DFT results

SiF2(CH3)2* dissociation to SiF(CH3)2* + F* at the (0001) surface of ruthenium by harmonic transition-state theory on r2SCAN+rVV10//rev-vdW-DF2 (remark: the same calculation in rev-vdW-DF2 missed its lab check on barriers; DFT didn't follow the whole path) -> log10(kf/s⁻¹) at 200 °C 4.9, log10(kf/s⁻¹) at 300 °C 6.2, log10(kf/s⁻¹) at 400 °C 7.1, log10 of the reverse rate coefficient in s⁻¹ per surface site at 300 °C, for unit coverages of the reacting species 8.1, log10 γ at 300 °C, γ = reaction probability per gas-surface collision -4.9
amorphous InGaZnO4, O atom (neighbours Ga at 1.91 Å (which has 4 O), Zn at 1.93 Å (4 O), Zn at 2.13 Å (4 O), In at 2.18 Å (3 O); 2.52 Å from the defect) at an O vacancy (charge 0; the missing O was bonded to 3 In and 1 Zn; nearest metals In at 1.3 Å, In at 2.1 Å, Zn at 2.2 Å, In at 2.9 Å and Ga at 3.0 Å), broadening of 1 eV, energy axis shifted so the ZnO peak matches experiment by r2SCAN with half a core hole (remark: not checked against measurements; a learned potential made the glass) -> cross-section at the top of the only O K-edge NEXAFS peak 1.21 Mb
dissociation of GeBr2I2 into GeBr2I and I in the gas phase by CCSD(T)//ωB97X-D3(BJ) (remark: not checked against measurements) -> energy required to break the bond at T = 0 K 2.35 eV
Ta(OEt)5 adsorbed on hydroxylated α-Al2O3(0001), with 15.3 bridging OH per nm², adsorbed as the whole molecule, 0.73 per square nanometre by HSE06-D3//r2SCAN+rVV10 (remark: not checked against measurements; counts from the monomer, though the vapour can be largely dimers) -> Ead (negative values indicate attraction to the surface) -2.17 eV
the gas-phase reaction GeH3(NEtMe) → GeH3 + NEtMe by a collision-limit estimate on ωB97M-V//PBE0-D3(BJ) (remark: not checked against measurements) -> log₁₀ of the upper-bound high-pressure-limit rate coefficient in s⁻¹ at 200 °C -13.0, log₁₀ of the upper-bound high-pressure-limit rate coefficient in s⁻¹ at 300 °C -7.5, log₁₀ of the upper-bound high-pressure-limit rate coefficient in s⁻¹ at 400 °C -3.7
(2×1) Si(100) with one chlorine atom chemisorbed on each atom of the surface dimers, etch step (*O)2(*SiCl)SiCl + HCl(g) → (*O)(*SiCl)SiCl2 + *OH (HCl breaking the Si-O back bond; O inserted in two of its back bonds), cell area 1.18 nm² by r2SCAN+rVV10 (remark: this method missed its lab check on barriers) -> reaction barrier measured from the adsorbed initial state 1.49 eV, ΔE‡ measured from the separated reactants 1.32 eV, backward barrier 1.08 eV, effective activation energy Ea,eff (greatest rise from any state to any later state) 1.49 eV
SiH3(NiPr2) adsorbed on the Mo(110)(2×1)-O surface with O in threefold hollows at 1/2 ML, coverage 0.89 per nm², reacted: split into SiC6H16N (on O) and H (on Mo), 1 Si-H bond opened by rev-vdW-DF2 (remark: not checked against measurements; other products may be lower) -> energy change on reactive adsorption of the gas-phase molecule (negative if exothermic) -1.91 eV
SiH4 adsorbed on α-quartz SiO2(0001) with 9.7 × 10¹⁴ geminal silanols per cm², adsorbed as the whole molecule, 0.70 per square nanometre by r2SCAN+rVV10 -> closest nonbonded contact between adsorbate Si and surface O 3.39 Å, largest Δd(Si-H) on adsorption 0.002 Å
gaseous InF3(NHMe2)⁺, doublet, in loosely held pieces, cation of: (dimethylamine)trifluoroindium by ωB97X-D3(BJ) -> shortest In–F interatomic distance 1.896 Å, In-N internuclear distance 4.633 Å
amorphous indium gallium zinc oxide with an atomic ratio of In:Ga:Zn = 5:1:3, O atom (bonded to 2 In and 2 Zn; 3.07 Å from the defect) at an O vacancy (charge 0; the missing O was bonded to 3 In; nearest metals In at 2.0 Å, Zn at 2.2 Å, In at 2.4 Å, In at 2.5 Å and In at 2.9 Å) by LAK on r2SCAN geometries (remark: such values missed their lab check; a learned potential made the glass; the structure isn't a minimum in HSE06; it may ionize in a larger cell) -> ¹⁷O C_Q 2.43 MHz
O-covered Ir(111) (0.25 ML, fcc sites, 2×2), C atom (in C2H3O; bonded to 3 H and C) of reacted acetic acid (split into C2H3O (on Ir and O) and OH (on Ir)), adsorbate coverage of 0.98 per nm² by RPBE ΔSCF on r2SCAN+rVV10 geometries (remark: not checked against measurements; other products may be lower) -> binding-energy shift ΔEB of the C 1s level from that of C bound to 3 H and one C in gaseous AcOH after addition of the adsorbate-free surface's work function φ -1.29 eV
reaction [B(HO2)(OH)3]⁻(aq) ⇌ [B(O2)(OH)3]²⁻(aq) + H⁺(aq), ligand, in any protonation state: peroxide by LC-ωPBE-D3(BJ)/SMD//B3LYP-D4 with no outer waters and a literature proton hydration energy (remark: the same calculation in ωB97M-V/SMD missed its lab check; the method's mean absolute error on like measurements is 4.1 log units) -> acid dissociation exponent at 25 °C 25.4